Calculated properties

Q: What does r2SCAN ΔSCF on HSE06 geometries give for a Si atom (bonded to 2 O at 1.60 to 1.61 Å, 1 Cl at 2.03 Å and 1 Si at 2.32 Å; bonded to the added Cl; 1.3 Å into the amorphous SiO2 from the interface) at a Si dangling bond (backed by two O and one Si) with added Cl (charge 0; 1.8 Å into the amorphous SiO2 from the interface) in a stack of SiO2 film on the Si(110) substrate (remark: atoms' shifts narrowly missed their lab check; one small model of the interface; the frozen core made Si's shifts 12% too large in test molecules)?
A: The ΔEB(Si 2p) relative to the same atom in the defect-free system is 0.62 eV.